Crystal, Symmetry, System, Functional, Result
Sn6GeSi5, "P3m1, No. 156", +0.75% biaxial strain in the (11-20) plane, PET-MAD-S 1.6+D3(BJ) (machine-learned potential), V/N 27.6 A^3/atom
Ge2RhSe2Te2, "C2/m, No. 12", -, rev-vdW-DF2, theoretical E_gap 0.00 eV
RbIBr2, "R-3m, No. 166", on the lattice of KIBr2, SCAN, reciprocal of the direction-averaged inverse hole effective mass 1.840 m_e
C22Cl14, C2/m, -, r²SCAN+D3(BJ), first-shell ⟨d⟩ at the Cl site 1.708 angstrom
In7NAs6, "R3m, No. 160", -1.6% biaxial strain in the (0001) plane, r²SCAN, V/N 26.0 A^3/atom
Re6IrCo, P4/mmm, -, MACE-MPA-0 (machine-learned potential), C44 206.5 GPa; Poisson's ratio (Hill) 0.275; v_L (polycrystal) 5.451 km/s; polycrystalline transverse sound velocity 3.037 km/s; Debye temperature from elastic constants 414.1 K
CoCu15, P-6m2, -, SevenNet-0 (machine-learned potential), min. optical phonon freq. at Γ (imag. as negative) 73.98 1/cm
In2AlTeSe2, Cm, -, r²SCAN+D3(BJ), electron effective mass m* 0.16 m_e
Fe2Si, P-3m1, +1% biaxial strain in the (0001) plane, LDA, strain energy 3.509 meV atom⁻¹; mean in-plane stress σ_∥ (positive = tensile) 5.541 GPa
RuIrO4, "Pmn2_1, No. 31", +1.2% biaxial strain in the (001) plane, PBEsol+DMFT, maximum long-time d-shell magnetic moment in the paramagnetic phase 0.374 μB; instantaneous d-shell moment (maximum over sites) 1.525 μB; effective mass enhancement 1.219
VW4Ge3, I4/mcm, on the lattice of VW4Si3, r²SCAN, ⟨d_NN⟩ 2.502 angstrom; mean distance d_avg of the 10 nearest atoms from the Ge site 2.611 angstrom
UB2C, R-3m, -, MACE-MPA-0 (machine-learned potential), min. optical phonon freq. at Γ (imag. as negative) 83.38 1/cm